First-principles data

| Crystal | Symmetry | Case | Theory | Remark | Result | observed |
|---|---|---|---|---|---|---|
| AgPS | #62 | - | SevenNet-0 (machine-learned potential) | without LO-TO splitting | highest zone-center phonon 439 cm⁻¹ | - |
| TiMoGe4 | F222 | - | vdW-DF3-opt1 | - | volume 15 Å³ per atom | - |
| TiPtS4 | P-3m1 | neutral S-on-Pt antisite, 36-atom cell | r²SCAN+D3(BJ) | - | calculated gap between filled and empty levels 0.000 eV | - |
| Be2CdSe3 (010) | #43 | 17.4-Å-thick slab | PBEsol+D3 | doubtful: it includes the strain energy of another functional's geometry | surface energy 0.7 J/m² | - |
| InAl3As4 | Pmm2 | - | DFT-r2SCAN | - | shear modulus (Hill average) 40.53 GPa; Young's modulus (Hill average) 102.3 GPa; Poisson's ratio (Hill average) 0.262; Vickers hardness (empirical estimate) 6.120 GPa; longitudinal speed of sound in a polycrystal 5.425 km/s; transverse speed of sound in a polycrystal 3.083 km/s | - |
| Mg4Rh2PtAu (10-10) | #166 | 6.4-Å-thick slab | DFT-PBEsol | - | work function 4.1 eV | - |
| ZnWO4 (zinc tungstate) | #13 | Ge atom occupying a W lattice site (GeW), site fraction 1/4 | DD-RSH-CAM | doubtful | calculated widest gap near the Fermi level 4.239 eV | - |
| HfSnPtSe6 | #8 | - | rVV10 | - | lowest optical phonon at the zone centre (negative if imaginary) 34.76 cm⁻¹ | - |
| Au3Sn2Bi2 | #12 | As atom occupying a Bi lattice site (AsBi), 25% As doping | mBEEF | - | density of states within about 0.4 eV of the Fermi level 0.406 states/eV per atom | - |
| NbRh2Al3 (110) | #123 | 10.4-Å-thick slab | rev-vdW-DF2 | - | work function 4.7 eV | - |
| FeCo3Ga2 | #123 | - | PET-OMat-S (machine-learned potential) | - | lowest optical phonon at the zone centre (negative if imaginary) 126.5 cm⁻¹ | - |
| AgZn4 (001) | #12 | 11.0-Å-thick slab | DFT-r2SCAN | - | calculated band gap 0.0 eV | - |
| Pd7GaAs2 | #139 | - | DFT-HSE06 | doubtful: it includes the strain energy of another functional's geometry | formation energy -0.6 eV per atom | - |
| Mg5Pt20Zn13Sn2 | P1 | far pair | r²SCAN+D3(BJ)-ATM | doubtful | interaction energy of the pair (negative for attraction) 0.230 eV | - |
| Ba2PtPd (010) | #11 | 9.2-Å-thick slab | SG4 | - | work function 2.6 eV | - |
| Be2Cd2STe3 | #25 | - | DFT-r2SCAN | - | volume 26 Å³ per atom | - |
| CoZnSnO4 | #74 | neutral Co-site vacancy (VCo), 28-site supercell | PBE0 | doubtful | calculated widest gap near the Fermi level 2.255 eV | - |
| Co3Ag (11-20) | #187 | 3.9-Å-thick slab | EAM (force field) | - | surface energy 1.7 J/m² | - |
| BaBiO3 (barium bismuthate) | #2 | - | DFT (LDA) | - | density of states within about 0.4 eV of the Fermi level 0.076 states/eV per atom | - |
| ordered CaMg0.5Zn1.5 | #194 | Ag atom occupying a Mg lattice site (AgMg), site fraction 1/6 | DFT (LDA) | - | density of states within about 0.4 eV of the Fermi level 0.542 states/eV per atom | - |
| Ta2SnO6 | #12 | - | DFT-HSE06 | - | shortest distance between two atoms 1.819 Å | - |
| Pt2PdCu3 (110) | #123 | 3.9-Å-thick slab | DFT-r2SCAN | - | mean distance to the nearest neighbour 2.560 Å; distance between the film's outermost nuclei 2.286 Å; shortest distance between two atoms 2.549 Å | - |
| CsThS2F | P21/m | - | SCAN | doubtful | electron effective mass 1.27 electron masses | - |
| CdC4N2H4Cl2 (100) | #12 | 17.3-Å-thick slab | r²SCAN+SOC | - | surface energy 0.1 J/m² | - |
| Ti6TaIn5 (010) | #65 | 6.6-Å-thick slab | DFT-PBEsol | - | surface energy 1.4 J/m² | - |
| Sc3Cu | #71 | - | vdW-DF2 | - | density of states within about 0.2 eV of the Fermi level 1.286 states/eV per atom; mean Fermi velocity 1.986 10⁵ m/s | - |
| YbNiC2 (010) | #38 | 4.5-Å-thick slab | mBEEF | 4f levels left out | electron affinity 3.7 eV | - |
| Cu2ZnSiSe4 | Pmn21 | Pb substituting for Zn, 1 in 4 | DFT-HSE06 | - | calculated widest gap near the Fermi level 1.824 eV; calculated gap between filled and empty levels 1.824 eV | undoped Cu2ZnSiSe4 (orthorhombic, wurtzite-derived, Pmn21): band gap = 2.2 eV |
| MgAl2Se4 | #111 | neutral Al on the Mg site (AlMg), 28-site supercell, all Δμ = 0 relative to the elemental phases | DFT-PBEsol | - | formation energy 2.2 eV | - |
| AgGa7 | #225 | neutral C interstitial (C_i), gallium-rich, 32 atoms/cell | DFT-PBEsol | doubtful | formation energy 2.4 eV | - |
| ordered BaSn0.5Ge0.5 | #11 | neutral Ge-site vacancy (VGe), 32-site supercell, all Δμ = 0 relative to the elemental phases | PET-MAD-S 1.6 (machine-learned potential) | - | formation energy 1.7 eV | - |
| CuGaSTe | Cc | (010) surface, 4.0 Å film | DFT-HSE06 | - | surface energy 0.3 J/m² | - |